Task: estimate the GGA-PBEsol result for a neutral B vacancy defect (site 1 of 2) in monoclinic B2Ba2ClO6Yb (P21/m, no. 11) (48-atom supercell, elemental reference states).
Answer: defect formation energy 8.92 eV

Q: What does r2SCAN+rVV10+SOC give for a neutral Mg-on-Sr antisite in orthorhombic intermetallic SrMg4Zn (Pmma, no. 51) (48-atom supercell, elemental reference states) (remark: doubtful: it includes the strain energy of another functional's geometry)?
A: The defect formation energy is 1.20 eV.

Q: What does GGA-PBEsol give for a neutral native O interstitial in orthorhombic yttrium scandium oxide YSc2O4 (Cmcm, no. 63) (42-atom supercell, elemental reference states)?
A: The defect formation energy is -2.80 eV.

Q: What does HSE give for a neutral K-on-Pb antisite in monoclinic potassium lead hafnium selenide K2PbHfSe4 (P2/m, no. 10) (32-atom supercell, elemental reference states) (remark: doubtful: it includes the strain energy of another functional's geometry)?
A: The defect formation energy is -0.03 eV.

Q: What does r²SCAN give for a neutral F interstitial in orthorhombic ruthenium tungsten oxide RuWO5 (Pmma, no. 51) (28-atom supercell, elemental reference states)?
A: The defect formation energy is -0.44 eV.

Task: estimate the DFT-LDA result for a neutral Mg-on-Pd antisite (site 1 of 4) in Mg2Pd9Au (P4/mmm) (24-atom cell, from the pure elements) (remark: doubtful: it includes the strain energy of another functional's geometry).
Answer: defect formation energy -1.83 eV

Q: What does PET-MAD-S 1.6 (machine-learned potential) give for a neutral Cu-on-Ca antisite (3-fold site) in SrCa2Cu2 (Cc) (30-atom cell, from the pure elements)?
A: The defect formation energy is 1.16 eV.

Q: What does GGA-PBEsol give for a neutral Hf vacancy defect (next to 4 S and 2 Se) in a sheet of Hf5S8Se2 (30-atom supercell, elemental reference states) (remark: doubtful: the cell, or its vacuum, may be too small for this result)?
A: The defect formation energy is 7.08 eV.